{"formula": "Ba₂GeO₄ (dibarium germanate)", "sg": "I4/mmm", "xc": "HISS", "volume per atom [Å³/atom]": 14.5}
{"formula": "triclinic strontium magnesium molybdenum oxide", "xc": "HSE06", "ΔH_f [eV atom⁻¹]": -2.72}
{"formula": "Ca₂Pd₃Si", "sg": "R3̄m", "xc": "r2SCAN", "electrical resistivity at 300 K [micro-ohm cm]": 12.0}
{"formula": "Cu₂ZnGeTe₃S", "sg": "Cm", "xc": "PBEsol", "max. Γ phonon freq. (computed cell) [cm-1]": 304.1, "Cu₂ZnGeTe₄–Cu₂ZnGeS₄ mixing energy (I4̄2m endmembers as reference) [meV atom⁻¹]": 23.26}